DFT results

Crystal & Symmetry & Method & Result \\
\hline
Ti$_2$MoMn & P4/mmm & r²SCAN & absorption of a small sphere in water (400 to 700 nm) 13 μm²/μm³; absorption of a small sphere in water (700 to 1350 nm) 4.2 μm²/μm³ \\
MnGaSe$_3$ & Pnma & r²SCAN & net moment 0.80 μB per atom \\
V$_3$CrRh & C2/m & r²SCAN & magnetisation 0.11 T; spin polarisation at Fermi level -2 % \\
Rb$_2$GaTe$_3$O$_{12}$ & R-3m & r²SCAN & mean Bader charge (Rb) 0.91 e; mean Bader charge (Ga) 2.09 e; mean Bader charge (Te) 3.49 e; mean Bader charge (O) -1.20 e \\
TlZrTaO$_6$ & P4$_2$nm & r²SCAN & mean Bader basin volume (Tl) 15.2 Å³; mean Bader basin volume (Zr) 10.2 Å³; mean Bader basin volume (Ta) 9.1 Å³; mean Bader basin volume (O) 13.7 Å³ \\
Cs$_2$HgGeCl$_6$ & Fm-3m & r²SCAN+rVV10 & energy above hull 29 meV/atom; cohesive energy 2.96 eV/atom; density 4.30 g/cm³; formation energy with spin-orbit coupling -1.537 eV/atom \\
Hf$_8$C$_2$N$_3$ & C2/m & r²SCAN & elastic constant (C44) 102 GPa; elastic constant (C55) 116 GPa; elastic constant (C66) 105 GPa; elastic constant (C15) 12.3 GPa; elastic constant (C25) 7.0 GPa; elastic constant (C35) -0.4 GPa \\
ZrTi2Co9 & R-3m & r²SCAN & site moments (Zr) -0.40 μB; site moments (Ti) -0.85 μB \\